rev-vdW-DF2 gives the reaction Rh(CH2CHCH2)2(CH2CCH2)* → Rh(CH2CHCH2)2* + CH2CCH2* on Si-terminated MnP-type RhSi(011) (axes b < a < c) (remark: this method missed its lab check) a barrier height from the adsorbed reactant to the transition state of 0.70 eV. r²SCAN+rVV10//rev-vdW-DF2 gives the decomposition of surface-bound CH₂CHCH₂O to surface-bound CH₂CHCH₂ and oxygen adatom on Rh(111) (remark: the same calculation in rev-vdW-DF2 missed its lab check; the slab's lower magnetic state isn't used) a barrier height from the adsorbed reactant to the transition state of 0.82 eV.